* α-cristobalite SiO2(101) with 2.4 OSiMe3 and 2.4 OH per nm², O atom (in a molecule with no bond to the surface; bonded to 2 H; accepting an H bond from O, donating 2 H bonds to O) of intact adsorbed H2O, coverage 0.61 per nm²: HSE06 ΔSCF on r2SCAN+rVV10 geometries (remark: not checked against measurements; one of several forms of this termination) ΔBE(O 1s) vs. gas-phase H2O (reference O bonded to 2 H) -2.21 eV
* InGaZnO4 quenched into the amorphous state at 3 K ps⁻¹, O atom (neighbours Ga at 1.80 Å (which has 4 O), Zn at 1.96 Å (4 O), Zn at 1.99 Å (5 O); 3.98 Å from the defect) at an O vacancy holding one H (charge -1; as H on metal; the missing O was bonded to 2 In and 2 Zn; nearest metals In at 1.7 Å, Zn at 1.9 Å, In at 2.1 Å, Zn at 2.4 Å and Ga at 3.4 Å): HSE06 ΔSCF on r2SCAN geometries (remark: not checked against measurements; a learned potential made the glass; it may ionize in a larger cell; metals trap two of the electrons, and in HSE06 such forms are almost never as stable as charge +1; without the cell's charged background, about 0.2 eV higher per unit of positive charge) O 1s core-level binding energy shift relative to the O average in the defect-free film -0.82 eV
* bare amorphous HfO2, O atom (bonded to H and C, and to Hf of the surface; donating an H bond to O) of intact adsorbed MeOH, coverage 0.84 per nm²: PBEsol ΔSCF on r2SCAN+rVV10 geometries (remark: not checked against measurements; one small patch, and a learned potential made the glass; at best metastable, as a reacted form is lower) O 1s core-level shift (CLS) with respect to O bonded to H and C in gas-phase MeOH -0.28 eV
* (0001)-oriented hexagonal La2O3 with a hydroxylated surface carrying 10.0 OH sites per nm², surface O atom (bonded to H and 2 La; donating an H bond to S; 0.1 Å below the adsorbate-free surface's top heavy atom; one of 2 alike) beside reacted H2S (split into SH (on La) and H (on O)), adsorbate coverage of 0.83 per nm²: HSE06 ΔSCF on r2SCAN+rVV10 geometries (remark: its lab check passed, but had no case like this; one of several forms of this termination; the surface is metastable, as it has a lower form; the substrate's O line converged slowly; other products may be lower; a little less sure, as it converged slowly) O 1s relative binding energy (substrate line set to zero) 1.51 eV